Calculated properties

HSE06 predicts that the (001) NiTaGe surface (space group Pnma, #62) (14.2 Å thick) has a WF of 4.29 eV. HSE12 predicts that Pt3SnZrSe10 (space group P3m1, #156) has a density of electronic states g(E) within roughly 0.4 eV on either side of the Fermi level of 0.063 states/eV per atom. PBEsol predicts that Al3NiRu4Ge2 (space group C2/m, #12) has an E_f of -0.56 eV/atom. mTASK gives the (101) Al3CoRu2 surface (space group P4/mmm, #123) (5.6 Å thick) (remark: doubtful: the cells may be in different spin or electronic states, so their differences needn't come from the stated change) a density of electronic states g(E) within roughly 0.2 eV on either side of the Fermi level of 0.852 states/eV per atom. PBEsol predicts that AgMgKS2 (space group P2/c, #13) has a calculated largest spacing between adjacent energy levels near the Fermi level of 2.345 eV and a calculated energy gap between occupied and unoccupied states of 2.345 eV. mBEEF predicts that the (010) TlLi2Cl3 surface (space group Immm, #71) (12.8 Å thick) has an E_vac − E_VBM of 6.95 eV. optB86b-vdW predicts that Hf(Zr) (8-fold site) in AlCuNiZr (space group P-6m2, #187) (1 in every 8 substituted) (remark: doubtful: it includes the strain energy of another functional's geometry) has a substitution energy E_sub of 0.05 eV. HSE06 predicts that La4Zn2In (space group R-3m) has a density of electronic states g(E) within roughly 0.2 eV on either side of the Fermi level of 0.846 states/eV per atom.